Simulation summary

compound & space group & functional & remark & top zone-centre optical mode [cm-1] \\
\hline
triclinic C12H4I4Te2S4 & P-1 & rVV10 & without LO-TO splitting & 3131 \\